Ca2AsBr in R-3m | r2SCAN+rVV10 | a-axis lattice thermal conductivity at room temperature (r2SCAN, phonon BTE) 2.32 W/m·K | r2SCAN lattice thermal conductivity κ_L in the b direction at room temperature from the phonon Boltzmann equation 2.32 W/m·K | κ_L,c(300 K) from DFT (r2SCAN) + phonon BTE 1.58 W/m·K | phonon mean free path at which the normalized cumulative κ_L reaches 0.5 (BTE with r2SCAN, T = 300 K) 7.6 nm | isotopically pure average lattice thermal conductivity at room temperature (r2SCAN, BTE) 2.09 W/m·K | four-phonon (4ph) share of scattering among the phonons responsible for heat transport at room temperature from the Peierls–Boltzmann equation in r2SCAN 19.6 %
OsTaZr in #74, (211) face | DFT (r2SCAN) | work function φ 4.1 eV
ordered Zr0.75Ti0.25O2 in #42 | r2SCAN+rVV10 | mass density 5.66 g/cm^3 | energy relative to competing phases 18 meV/atom | atomization energy per atom 7.48 eV per atom
Cu4Hf3Si4 in #71 | DFT (r2SCAN) | principal plasma energy ratio ħω_p,mid/ħω_p,max 0.83 | solar absorption efficiency of a flat surface 48 % | daylight transmittance at a film thickness of 200 nm 0.00 % | plasmonic quality factor −ε_1/ε_2 at 555 nm 0.00 | reflectance at 555 nm 49 % | difference in %R between polarizations (λ = 555 nm) 6 points
WSn3O6 in #148 | hybrid DFT (HSE06) | atomic volume 15 A^3/atom
ZrSr6O8 in #225 | hybrid DFT (HSE06) | total magnetic moment per atom 0.0 μ_B/atom
GaSbO4 in #65 | r2SCAN+U | bulk modulus K 210 GPa
B1 YAs | r2SCAN, intrinsic part, bands filled at 300 K | r²SCAN intrinsic SHC for a spin current polarized along its flow direction 0 ħ/e S/cm | r2SCAN SHC 72 ħ/e S/cm
Gd2CCl in P63/mmc | DFT (r2SCAN) | G 47 GPa | E 118 GPa
PdCs2C2 in #164 | DFT (r2SCAN) | E_f -0.1 eV per atom
Zn3Sc3N in #227 | DFT (r2SCAN) | λ × mean-squared phonon energy from r2SCAN (SOC correction included, if any) 206 meV² | ω_log 23.3 meV
Co25Ti4 in #217 | r2SCAN, with independent particles | extinction coefficient κ of the film at a wavelength of 193 nm 1.93 | refractive index n of the film at 193 nm 1.00 | film thickness required to reach an optical density of 3 at 193 nm 59 nm
cubic FeBaO3, wavelength: 633, thickness: 10 | r2SCAN+U | minimum principal-axis plasma energy ħω_p,min 3.13 eV | principal plasma energy ratio ħω_p,mid/ħω_p,max 1 | optical transmission window width above the lowest-energy plasmon 0.00 eV | reflectance at 633 nm 29 % | plasmonic quality factor −ε_1/ε_2 at 633 nm 0.00 | color coordinate L* 57
triclinic Bi2Rh | r2SCAN+D4 | total magnetic moment per atom 0.0 μ_B/atom
Hf2Sr3O7 in #68 | PBE0 | optical dielectric constant 3.69 | wavenumber of the lowest optical phonon at the Γ point -85 cm⁻¹ | maximum phonon frequency ω_max at Γ (with NAC) 826 cm⁻¹
HgZn2Se3 in Cc | hybrid DFT (HSE06) | highest principal lattice thermal conductivity at room temperature from the Peierls–Boltzmann equation with the HSE06 hybrid functional 2.49 W/m·K
Ta3FeS6 in #182 | DFT (r2SCAN) | mass density 7.40 g/cm^3 | energy relative to competing phases -11 meV/atom | atomization energy per atom 5.79 eV per atom | N(E_F) 0.34 per eV per atom
AlGeO3 in P-31m | DFT (r2SCAN) | atomic volume 12 A^3/atom
ilmenite-type BiNaO3 | HSE06+D3 | total magnetic moment per atom 0.0 μ_B/atom
Li2Pd2Ge in R-3m | G₀W₀@r2SCAN | τ_e at 2 eV (G₀W₀) 6.3 fs | single-shot GW inelastic MFP of excited electrons at 2 eV 6.5 nm | single-shot GW inelastic MFP of excited electrons at 5 eV 1.5 nm | G0W0 quasiparticle lifetime of holes 2 eV below the Fermi level 9.8 fs | G0W0 hole inelastic mean free path at 2 eV 2.5 nm
Mg2GeO4 in #148 | DFT (r2SCAN) | calculated Kane energy at the minimum direct band gap 0.00 eV
LiCaP in Pnma | GW (G₀W₀@r2SCAN) | calculated bandgap 2.6 eV
full-Heusler SnMnPd2, start: r²SCAN | G₀W₀@r2SCAN | τ_e at 2 eV (G₀W₀) 5.9 fs | single-shot GW inelastic MFP of excited electrons at 2 eV 1.6 nm | G0W0 quasiparticle lifetime of holes 2 eV below the Fermi level 8.5 fs | G0W0 hole inelastic mean free path at 2 eV 2.2 nm | single-shot GW inelastic MFP of excited electrons at 5 eV 1.5 nm | majority-to-minority spin ratio of the inelastic mean free path of 2 eV electrons in the G₀W₀ approximation 9.0
stannite-type SnMgCu2Se4, (001) face | DFT (r2SCAN) (remark: may be polar) | surface energy γ 0.9 J/m²
Sc2SeS2 in #70, temperature: 300 | Boltzmann equation in r2SCAN | average lattice thermal conductivity at room temperature from the Boltzmann transport equation with r2SCAN 5.10 W/m·K | minimum over directions of the r2SCAN lattice thermal conductivity (LTC) at room temperature 4.79 W/m·K | lattice thermal conductivity anisotropy ratio κ_max/κ_min at room temperature (BTE, r2SCAN) 1.13 | mean relative phonon linewidth at room temperature (BTE, r2SCAN) 1.23 % | relative coherence contribution to the lattice thermal conductivity at room temperature (BTE, r2SCAN) 6.56 %
Ag2SnSeS2 in Cmc21, gap: HSE06, wavelength: 589, thickness: 500 | an independent-particle absorption spectrum (r2SCAN, shifted to HSE06's gap) | calculated energy of the absorption threshold above the fundamental gap 0.03 eV | n(589 nm) 2.95 | optical birefringence at 589 nm 0.241
Sc5CuS8 in #216 | DFT (r2SCAN) | mass density 3.06 g/cm^3 | energy relative to competing phases 40 meV/atom | atomization energy per atom 5.36 eV per atom
luzonite-type In0.75Ga0.25As in #215 | Boltzmann equation in r2SCAN+rVV10 | relative coherence contribution to the lattice thermal conductivity at room temperature (BTE, r2SCAN) 0.90 % | lattice thermal conductivity anisotropy ratio κ_max/κ_min at room temperature (BTE, r2SCAN) 1.00 | 300 K lattice thermal conductivity (LTC) in the lowest-κ direction from r2SCAN Boltzmann transport calculations 18.07 W/m·K | mean relative phonon linewidth at room temperature (BTE, r2SCAN) 1.00 % | isotropically averaged lattice contribution to the thermal conductivity at room temperature (vdW-corrected r2SCAN) 18.1 W/m·K; vs experiment: In0.75Ga0.25As (alloy, F-43m): thermal conductivity 0.08 W/(cm K), or 8 W/(m K) (polycrystal, 300 K)
InAsSe in C2/m, wavelength: 850, thickness: 600, diameter: 5, bias: 1.2, gap: HSE06, bands: hse06 | HSE06, with r2SCAN's spin-orbit correction | calculated photodiode band gap 0.76 eV
Al2BeSiN4 in #121 | MPB, on r2SCAN with the gap of HSE06 | minimum center-to-center spacing of two waveguides at a wavelength of 450 nm 788 nm
BiAgTe2 in #166 | rev-vdW-DF2 | total magnetic moment per atom 0.0 μ_B/atom
Ga2GeTe in I-42d, gap: HSE06, wavelength: 589, thickness: 500 | r2SCAN with independent particles and HSE06's gap, at long wavelengths | zero-frequency IPA refractive index n(0) 3.49 | static birefringence Δn (IPA) 0.019